We ran r2SCAN+U+rVV10 on Tl2Cu3(AsF6)F6 (#166) and found that its Cu-site μ_spin magnitude (incl. SOC) is 0.54 μB and its net spin moment μ_S from a spin-orbit calculation is 2.00 μB per formula unit. When Nb5VSn2 (P-4m2) is calculated with r²SCAN, the V-site μ_spin magnitude (incl. SOC) is 1.58 μB. When PaNiBN (#129) is calculated with r²SCAN, the Ni-site μ_spin magnitude (incl. SOC) is 0.45 μB. We ran r²SCAN on Hf2Mn3Ga (#194) and found that its Hf-site μ_spin magnitude (incl. SOC) is 0.37 μB and its Mn-site μ_spin magnitude (incl. SOC) is 3.27 μB. When NaPbCu2Cl6 (#1) is calculated with r2SCAN+rVV10, the Cu-site μ_spin magnitude (incl. SOC) is 0.35 μB and the net spin moment μ_S from a spin-orbit calculation is 1.00 μB per formula unit. When LiUI6 (#162) is calculated with r2SCAN+rVV10, the U-site μ_spin magnitude (incl. SOC) is 1.29 μB. When FeTaNb2Se10 (#6) is calculated with r2SCAN+rVV10, the Fe-site μ_spin magnitude (incl. SOC) is 2.74 μB, the Ta-site μ_spin magnitude (incl. SOC) is 0.22 μB and the net spin moment μ_S from a spin-orbit calculation is 2.44 μB per formula unit. We ran r2SCAN+U on Sr2HfVO6 (C2/m) and found that its V-site μ_spin magnitude (incl. SOC) is 0.77 μB. We ran r2SCAN+U on Ra3Mn2RuO9 (#160) and found that its Mn-site μ_spin magnitude (incl. SOC) is 2.57 μB and its Ru-site μ_spin magnitude (incl. SOC) is 1.06 μB. We ran r2SCAN+rVV10 on Rb3Ce3TiTe8 (#166) and found that its Ce-site μ_spin magnitude (incl. SOC) is 1.03 μB. We ran r²SCAN on Ni3Ir2Zn2 (#12) and found that its Ir-site μ_spin magnitude (incl. SOC) is 0.34 μB and its net spin moment μ_S from a spin-orbit calculation is 1.93 μB per formula unit. We ran r²SCAN on W3CrB4 (Imm2) and found that its Cr-site μ_spin magnitude (incl. SOC) is 1.66 μB.